Computed values

* orthorhombic SbSBr (antimony sulfide bromide) (space group Pnma), P dopant on a S site (P_S), sublattice concentration 1/8: PBE+D3(BJ) ΔE_sub 2.0 eV
* rhombohedral CaHfNP (space group R3m), (112̄0) facet, film thickness 7.0 Å: rev-vdW-DF2 valence band maximum below the vacuum level 4.1 eV
* monoclinic Ge₃Mg₂O₈ (space group C2/m), (100) facet, film thickness 4.9 Å: DFT (r2SCAN) surface energy γ 1.0 J/m²
* GaAl3PSb3 (space group Cm), (010) surface, 4.2 Å film: DFT-PBEsol electron affinity χ 3.8 eV
* tetragonal CuRbTe (space group P4/nmm), (100) facet, film thickness 7.1 Å: HSEsol theoretical band gap E_g 1.7 eV
* ordered In₀.₅Ga₀.₅S, neutral missing In atom (V_In) in a sheet, 36-atom simulation cell: DFT (r2SCAN) total spin moment m_s of the cell 1 Bohr magnetons, maximum atom-resolved spin moment 0.225 Bohr magnetons
* Al (space group Fm-3m), (311) surface, 8.5 Å film: DFT-PBEsol mean nearest-neighbour distance 2.754 Å, separation of the film's two opposite outermost atomic planes 7.185 Å, minimum distance between any two atoms 2.753 Å
* monoclinic C₃Ge₃PbSi₅ (space group Cm): rSCAN (remark: doubtful: it includes the strain energy of another functional's geometry) enthalpy of formation 0.4 eV/atom
* orthorhombic AgAl₈CuNi₂Pt₄ (space group Imm2): DFT-PBE N(E) within ~0.4 eV of E_F 0.294 states/eV per atom, excess enthalpy over a mechanical mixture of Amm2 Pt₂NiCuAl₄ and Amm2 Pt₂NiAgAl₄ 6.510 meV/atom
* Ti2S3Se (space group P3m1), neutral S vacancy (site 1 of 3), 24-atom cell: r2SCAN+D3(BJ) (remark: doubtful) N(E) within ~0.4 eV of E_F 0.423 states/eV per atom
* tetragonal B₂Nb₃ (space group P4/mbm): optB88-vdW N(E) within ~0.4 eV of E_F 0.312 states/eV per atom
* rhombohedral AlTa (space group R3̄m), (112̄0) facet, film thickness 8.8 Å: DFT (r2SCAN) (remark: doubtful: it includes the strain energy of another functional's geometry) surface energy γ 2.0 J/m²
* orthorhombic molybdenum hemicarbide, (010) facet, film thickness 9.1 Å: DFT-PBEsol (remark: doubtful: it includes the strain energy of another functional's geometry) surface energy γ 3.4 J/m²
* tetragonal Ge₂NiPd₂Ru (space group P4̄m2), (001) facet, film thickness 6.5 Å: DFT-PBE surface energy γ 1.1 J/m²
* orthorhombic PdTh (space group Pnma), (001) facet, film thickness 5.8 Å: DFT-PBEsol N(E) within ~0.2 eV of E_F 1.399 states/eV per atom
* S₂Sb₂SnTe₂, 2D sheet, -0.5% in-plane biaxial strain: hybrid DFT (HSE06) theoretical maximum bandgap in the neighbourhood of the Fermi energy 0.654 eV, theoretical ε(lowest unoccupied) − ε(highest occupied) 0.654 eV